First-principles data

When a (101̄0) slab of Sc₂Fe₃Al (space group P6₃/mmc) (4.3 Å thick layer) is calculated with r2SCAN, the magnetic moment is 1.00 μB/atom.
We ran PBEsol on a (110) slab of TiFeCoGa (space group F4̄3m) (6.1 Å thick layer) and found that its magnetic moment is 0.25 μB/atom.